DFT results

[PET-OMat-S (machine-learned potential)] TaRuNiAl [F-43m, No. 216]: lowest ω_opt(Γ) (< 0 if imaginary) = 139.7 cm⁻¹
[HSE06+D3] HfRuI6 [P-31m], -0.75% biaxial strain in the (0001) plane: lowest ω_opt(Γ) (< 0 if imaginary) = -32.60 cm⁻¹
[MVS] TaPd3 [R-3m]: average DOS within approximately ±0.4 eV of the Fermi level = 1.331 states/eV per atom
[DFT-LDA] Cs4OCl2 [I4/mmm, No. 139]: formation energy = -1.91 eV atom⁻¹
[r²SCAN+rVV10] Tl3SCl [C2/m, No. 12]: calculated Eg = 0.36 eV
[DFT (PBEsol)] RuPt4 [I4/m, No. 87]: bulk modulus K = 301 GPa
[DD-r²SCANH] KSnS3 [P-1, No. 2]: calculated Eg = 3.14 eV
[DFT (r2SCAN)] CdZr2N [R-3m, No. 166]: electron-phonon resistivity at 300 K = 28.3 μΩ·cm
[DFT (r2SCAN)] FePdPt2 [P4/mmm, No. 123] (remark: doubtful): average Fermi velocity = 3.940 10⁵ m/s, electron spin polarization in an energy window around EF = -44.53 %
[DFT (PBEsol)] ordered GeS0.2Se0.6Te0.2 [R3m, No. 160]: electron band mass = 0.13 m₀
[MACE-MPA-0 (machine-learned potential)] Co2B [I4/mcm, No. 140], +0.8% biaxial strain in the (001) plane: E_strain = 1.495 meV atom⁻¹, average in-plane stress (tensile positive) = 3.416 GPa
[DFT-LDA] InAl2As3 [Imm2, No. 44]: electron band mass = 0.07 m₀
[DFT (r2SCAN)] Fe5Ga [C2/m, No. 12], +1.6% uniaxial strain along [010]: lowest ω_opt(Γ) (< 0 if imaginary) = 122.2 cm⁻¹
[r²SCAN+D3(BJ)] B2AsP [Cm]: atomic volume = 12.5 Å3/atom
[AM05] Ca2PdCuP2 [P-6m2, No. 187]: average DOS within approximately ±0.2 eV of the Fermi level = 0.229 states/eV per atom
[SevenNet-0 (machine-learned potential)] La2AsSe [P4/mmm]: formation energy = -1.83 eV atom⁻¹